Computed values

Calculations on Ga₄Se₃S in Cm, no. 8 with r2SCAN+D3(BJ) yield a V/N of 23.8 Å³ per atom.